DFT results

Task: estimate the r²SCAN result for Nb3B2 in P4/mbm (face: (2 0 1), rich: B).
Answer: surface energy of the most stable (201) termination in the B-rich limit 2.95 J/m²